First-principles data

We ran harmonic transition-state theory on optB88-vdW//rev-vdW-DF2 on the decomposition of adsorbed Al(CH3)3 to adsorbed Al(CH3)2 and CH3 over the ruthenium (10-15) surface with 7.4 preadsorbed CH3 per square nanometer (simulation cell of 1.35 nm² in the surface plane) (remark: the same calculation in rev-vdW-DF2 missed its lab check on clean surfaces' barriers; the layer rearranges into a higher form than its reference, and a lower one may exist; any barrier to entering the layer is left out; may be too fast, as any rise to the separated fragments isn't counted) and found that its log10 of the reaction probability per collision from the gas (300 °C, if the layer doesn't block it) is -0.7. When the reaction HCOOH* → HCO* + OH* on Rh(111) precovered with 1.9 acac per nm² (1.57 nm² cell, acac: acetylacetonate) is calculated with harmonic transition-state theory on RPBE//rev-vdW-DF2 (remark: any barrier to entering the layer is left out), the log10 of the reaction probability per collision from the gas (300 °C, if the layer doesn't block it) is -11.3. When the reaction MoCl5* → MoCl4* + Cl* on Mo(321) precovered with 16.2 B per nm² (1.11 nm² cell) is calculated with harmonic transition-state theory on r2SCAN+rVV10//rev-vdW-DF2 (remark: the same calculation in rev-vdW-DF2 missed its lab check on clean surfaces' barriers; the search may have missed a lower arrangement of the layer; may be too fast, as any rise to the separated fragments isn't counted), the log10 of the reaction probability per collision from the gas (300 °C) is 0.0. We ran harmonic transition-state theory on r2SCAN+rVV10//rev-vdW-DF2 on the reaction Ti(N(CH3)2)3(Cp)* → Ti(N(CH3)2)3* + (Cp)* on Si-terminated C54-TiSi2(111) precovered with 17.6 Ti per nm² (simulation cell of 1.82 nm² in the surface plane) (remark: the same calculation in rev-vdW-DF2 missed its lab check on clean surfaces' barriers; the program warned about an electronic state; may be too fast, as any rise to the separated fragments isn't counted) and found that its log10 of the reaction probability per collision from the gas (300 °C) is 0.0.